Calculated properties

Formula & System & Method & Remark & Isotropic ²⁷Al hyperfine coupling a [MHz] & Axial ²⁷Al hyperfine coupling b (A∥ = a + 2b) [MHz] \\
\hline
wurtzite AlN & Hf_{Al}-Zr_{Al} complex, charge +1, spin 1/2, about C1 symmetry, nucleus: Al with 4 N at 1.88 to 1.90 Å, 5.43 Å from the atom with the most spin, mean of 2 alike & HSE06 & the isotropic part lacks core polarization & 13.0 & 0.72 \\